formula; space group; functional; DOS within ~0.2 eV of EF [states/eV per atom]
Nb3Rh; Pm-3n; LDA (VWN); 0.789